DFT results

Crystal; Space group; Case; Functional; Remark; Result
CoFe(110) surface; Pm-3m; 3.9 Å thick film; DFT-PBEsol; doubtful: the cells may differ in a second way, such as a distortion that only some of them made, so their differences needn't come from the stated change; electronic density of states near the Fermi level (within about 0.2 eV) 3.183 states/eV per atom
FeNiB2(010) surface; Amm2; 8.6 Å thick film; DFT-PBEsol; -; "electronic density of states near the Fermi level (within about 0.2 eV) 0.567 states/eV per atom; spin polarization near the Fermi level -23.15 %; maximum local spin moment 1.866 μ_B"